orthorhombic PbSnSTe [Pmm2]; GGA-PBE; volume: 31.9 Å^3/atom
SnSiCS, sheet; PBE+D3(BJ) (remark: doubtful); ionization energy: 4.34 eV
monoclinic Sn₂Ge₂Se₂TeS [Pm], (2,2) superlattice; r²SCAN+rVV10; average distance between Te and its 3 nearest neighbours: 2.840 angstrom; average distance between S and its 3 nearest neighbours: 2.558 angstrom
monoclinic GeSiO₄ [P2₁]; GGA-PBEsol; volume: 14.6 Å^3/atom